Calculated properties

Task: estimate the SCAN+rVV10 result for Cd4PdSr (P-6m2, no. 187).
Answer: E_f -0.4 eV per atom